Simulation summary

| compound | space group | theory | longitudinal e_max [C/m2] | maximum longitudinal piezoelectric strain constant [pC/N] | maximum shear piezoelectric charge constant [pC/N] | magnitude of the hydrostatic piezoelectric coefficient d_h [pC/N] | maximum longitudinal piezoelectric voltage coefficient [mV m/N] | largest squared electromechanical coupling coefficient for thickness vibration [%] |
|---|---|---|---|---|---|---|---|---|
| Zr₂FePdSb₂ | I4̄2d, no. 122 | r²SCAN | 0.67 | 5.2 | 13.2 | 0.0 | 19.8 | 0.8 |